We ran r²SCAN+D3(BJ) on MgCdZn5O7 in R3m and found that its formation energy is -1.72 eV per atom. We ran PBEsol on BiLaNa$_{2}$TeS$_{3}$ in Pm, no. 6 and found that its hole mass (harmonic mean over directions) is 0.691 m_e, its shear modulus (Hill average) is 20.54 GPa, its Young's modulus (Hill average) is 52.12 GPa, its highest zone-centre vibration of the computed cell is 244.4 cm⁻¹, its energy of mixing from Na2LaBiTe4 and Na2LaBiS4 in the P2/m structure is 8.304 meV/atom and its Poisson's ratio (Hill average) is 0.268. When ZrHfO in P3m1, no. 156 is calculated with r²SCAN+D3(BJ), the calculated band gap is 0.00 eV. When BiTi$_{2}$Sb$_{3}$ in Fmm2, no. 42 is calculated with BEEF-vdW, the density of states within about 0.4 eV of the Fermi level is 0.523 states/eV per atom. When Ba2CdCaSe4 in P2/m (on the lattice of Ba2SrCaSe4) is calculated with r2SCAN, the mean distance to the nearest neighbour is 3.119 Å and the mean distance from the Cd site to its 6 nearest neighbours is 3.048 Å. We ran BLYP on Y3Zn2CdIn6 in C2/m (+2% uniaxial strain along [010]) and found that its density of states within about 0.4 eV of the Fermi level is 0.406 states/eV per atom. When Ta$_{2}$SrS$_{6}$ in P-31m, no. 162 is calculated with r2SCAN, the formation energy is -1.40 eV per atom. When Al$_{2}$LaSrSi$_{2}$ in P-3m1, no. 164 is calculated with WC, the volume is 23.3 Å³ per atom. When CdCaAsCl in R-3m, no. 166 is calculated with PET-OMAD-S+D3(BJ) (machine-learned potential) (remark: without LO-TO splitting), the highest zone-center phonon frequency is 245 cm⁻¹. When BeCa$_{3}$N$_{2}$O in P4/mmm, no. 123 is calculated with r2SCAN, the volume is 14.3 Å³ per atom. When SnIrV in F-43m, no. 216 is calculated with r2SCAN, the calculated band gap is 0.56 eV. We ran mBEEF on Ni$_{3}$CoCr in Cm, no. 8 and found that its density of states within about 0.4 eV of the Fermi level is 0.990 states/eV per atom, its spin polarisation near the Fermi level is -9.21 % and its largest spin moment on one atom is 2.430 μB. When MnV$_{2}$ in I4/mmm, no. 139 (-1.5% biaxial strain in the (110) plane, other dimensions held) is calculated with HISS, the calculated band gap is 0.00 eV. We ran HSE06 on Nb9Fe2Ru in C2/m and found that its density of states within about 0.4 eV of the Fermi level is 0.469 states/eV per atom. We ran HSE06+D3(BJ) on Pt$_{3}$MgSe$_{8}$ in R-3m, no. 166 and found that its formation energy is -0.42 eV per atom. We ran SevenNet-0 (machine-learned potential) on Pt$_{3}$O$_{8}$ in R-3, no. 148 (remark: without LO-TO splitting) and found that its highest zone-center phonon frequency is 618 cm⁻¹.